DFT results

We ran MACE-MPA-0 (machine-learned potential) on Mg2Co3Ni3C2 [P-4m2] (+1.5% biaxial strain in the (001) plane) and found that its energy relative to the unstrained cell is 4.852 meV/atom and its mean in-plane stress, positive in tension is 4.595 GPa.